Mo₂Cr₂N₃ (P-3m1)
functional: DFT (r2SCAN)
formation energy: -0.61 eV atom⁻¹

NaNiMn12Fe3W6O36 (P1)
functional: r²SCAN+U
formation energy: -2.03 eV atom⁻¹

Ir₂MnW (Pmm2)
functional: DFT (r2SCAN)
formation energy: -0.30 eV atom⁻¹

Ca₄O₃ (R-3m)
functional: DFT (r2SCAN)
formation energy: -2.67 eV atom⁻¹

Mn₃MoAs₃ (C2/m)
functional: r²SCAN+rVV10
formation energy: -0.33 eV atom⁻¹

Ge₃Se₄ (R-3m), no spin
functional: r²SCAN+rVV10
formation energy: -0.20 eV atom⁻¹

Rh₂BaSiS₆ (P-1)
functional: DFT (r2SCAN)
formation energy: -1.04 eV atom⁻¹

Mn3MoN4 (I-42m)
functional: DFT (r2SCAN)
formation energy: -0.60 eV atom⁻¹

YCF7 (I4/mcm)
functional: r²SCAN+rVV10
formation energy: -2.92 eV atom⁻¹

AlHf₆P₂ (Ibam)
functional: r²SCAN+rVV10
formation energy: -0.84 eV atom⁻¹

In2TaO5 (Pc)
functional: DFT (r2SCAN)
formation energy: -2.32 eV atom⁻¹

wurtzite beryllium telluride
functional: r²SCAN+rVV10
formation energy: -0.46 eV atom⁻¹

VOF (P21)
functional: r²SCAN+U
formation energy: -2.77 eV atom⁻¹

V₃Se₄ (C2/m)
functional: r²SCAN+rVV10
formation energy: -1.05 eV atom⁻¹

Th3P4-type Th₃As₄, no spin
functional: r²SCAN+rVV10
formation energy: -1.57 eV atom⁻¹

Sb₂S₃ (antimony trisulfide) (Pnma)
functional: HSE06+D3
formation energy: -0.30 eV atom⁻¹
observed: formation enthalpy = -158 kJ/mol, or -0.328 eV/atom (orthorhombic)

CdCu₂SiTe₂Se₂ (Fmm2)
functional: HSEsol
formation energy: -0.39 eV atom⁻¹

SnSc₂O₅ (Cmc2₁)
functional: r²SCAN+rVV10
formation energy: -3.12 eV atom⁻¹

HfMnLaO₅ (P2₁)
functional: r²SCAN+U
formation energy: -3.29 eV atom⁻¹

Pt₂Se (Pm-3n)
functional: r²SCAN+rVV10
formation energy: 0.07 eV atom⁻¹

Mg2MnVO4 (Pmma)
functional: r²SCAN+U
formation energy: -2.54 eV atom⁻¹

Ti4Ru3Cu3 (R-3m)
functional: DFT (r2SCAN)
formation energy: -0.33 eV atom⁻¹

FeMnB (Ima2)
functional: DFT (r2SCAN)
formation energy: -0.23 eV atom⁻¹

VGd (P-1)
functional: DFT (r2SCAN)
formation energy: 0.07 eV atom⁻¹